Computed values

formula, space group, case, theory, remark, result
zinc-blende gallium phosphide, "F-43m, #216", "interstitial Sn (Sn_i) diffusion, path: the lowest for long-range travel, charge +2", r²SCAN, a rival form or path lies close; not checked against measurements, "E_m(ΔV/V_0 = -1.5%, hydrostatic strain) 1.285 eV; E_m(ΔV/V_0 = +1.5%, hydrostatic strain) 1.295 eV; lowest migration barrier over all orientations under -2% biaxial strain in the (001) plane 1.183 eV; lowest migration barrier over all orientations under +2% biaxial strain in the (001) plane 1.236 eV; lowest migration barrier over all orientations with uniaxial stress along [110] giving -1% strain 1.250 eV; lowest migration barrier over all orientations with uniaxial stress along [110] giving +1% strain 1.269 eV"
sinoite (disilicon dinitride oxide), -, "interstitial Cl (Cl_i) diffusion, path: the lowest for long-range travel along one line, charge +1", r²SCAN, not checked against measurements, "E_m(ΔV/V_0 = -1.5%, hydrostatic strain) 0.746 eV; E_m(ΔV/V_0 = +1.5%, hydrostatic strain) 0.764 eV; diffusion barrier at -2% equibiaxial strain in the (001) plane 0.845 eV; diffusion barrier at +2% equibiaxial strain in the (001) plane 0.664 eV; activation energy for migration with uniaxial stress along [100] giving -1% strain 0.751 eV; activation energy for migration with uniaxial stress along [100] giving +1% strain 0.756 eV"
α-quartz GeO2, P3121, "Ar migration by the interstitial mechanism, path: the lowest for long-range travel along one line, charge 0", r²SCAN, not checked against measurements, "E_m(ΔV/V_0 = -1.5%, hydrostatic strain) 0.216 eV; E_m(ΔV/V_0 = +1.5%, hydrostatic strain) 0.198 eV; diffusion barrier at -2% equibiaxial strain in the (001) plane 0.237 eV; diffusion barrier at +2% equibiaxial strain in the (001) plane 0.178 eV; lowest migration barrier over all orientations with uniaxial stress along [100] giving -1% strain 0.248 eV; lowest migration barrier over all orientations with uniaxial stress along [100] giving +1% strain 0.164 eV"
cubic BAs, F-43m, "Pd migration by the interstitial mechanism, path: the lowest for long-range travel, charge 0", r²SCAN, not checked against measurements, "E_m(ΔV/V_0 = -1.5%, hydrostatic strain) 1.045 eV; E_m(ΔV/V_0 = +1.5%, hydrostatic strain) 1.072 eV; lowest migration barrier over all orientations under -2% biaxial strain in the (001) plane 1.004 eV; lowest migration barrier over all orientations under +2% biaxial strain in the (001) plane 1.063 eV; lowest migration barrier over all orientations with uniaxial stress along [110] giving -1% strain 1.036 eV; lowest migration barrier over all orientations with uniaxial stress along [110] giving +1% strain 1.045 eV"
wurtzite beryllium oxide, "P6_3mc, #186", "interstitial Li (Li_i) diffusion, path: the lowest for long-range travel within one plane, charge +1", r²SCAN, not checked against measurements, "E_m(ΔV/V_0 = -1.5%, hydrostatic strain) 1.463 eV; E_m(ΔV/V_0 = +1.5%, hydrostatic strain) 1.305 eV; diffusion barrier at -2% equibiaxial strain in the (001) plane 1.278 eV; diffusion barrier at +2% equibiaxial strain in the (001) plane 1.464 eV; activation energy for migration with uniaxial stress along [100] giving -1% strain 1.364 eV; activation energy for migration with uniaxial stress along [100] giving +1% strain 1.399 eV"